First-principles data

| Formula | System | Theory | Remark | Infrared intensity per cell, sum of the two in-plane polarizations [km/mol] |
|---|---|---|---|---|
| α-cristobalite SiO2(101) with 4.9 single silanols per nm² | band of the C-H stretch of CH bonded to two C and O (one mode per cell) at the reacting site after the step O-HfCl3* + iPrOH → O-HfCl2(OiPr)* + HCl (earlier: HfCl4 binds at O-H and loses Cl as HCl), 1.6 nm² cell | GGA-PBEsol | not checked against measurements; another conformer than in r2SCAN+rVV10; the product may have lower forms; rough, from few k-points | 6.3 |